According to r2SCAN+rVV10, trigonal BaZnO2(10-10) on a cubic Si(111) substrate has a shortest film–substrate distance of 1.64 Å.
At the r2SCAN+rVV10 level, cubic ZnS(110) on a cubic CaF2(110) substrate shows an ideal work of separation of 0.80 J/m², a shortest film–substrate distance of 2.08 Å and an interface dipole barrier of 1.96 eV.
At the r2SCAN+rVV10 level, the 1T-TaS2/ML BiOI junction shows a work of adhesion W_adh for rigid separation of 0.251 J/m², an interfacial spacing of 3.411 Å and a WF of the contact of 5.195 eV.
According to r2SCAN+rVV10 with dielectric-dependent hybrid r2SCAN band edges, a tetragonal CdSnAs2(110)/tetragonal CdZnTe2(112) [zincblende (110)] stack, lattice match 2 (remark: not checked against measurements) has a band offset VBM(film) − VBM(substrate) of 0.26 eV and a band offset CBM(film) − CBM(substrate) of -1.36 eV.